Formula; Case; Functional; Remark; Relaxation volume (charge 0) [Å³]
baddeleyite-type HfO2; pair made of a Ta-for-Hf substitution and a Si-for-Hf substitution (TaHf–SiHf), in its lowest form at each charge; hybrid DFT (HSE06); not checked against measurements; -0.9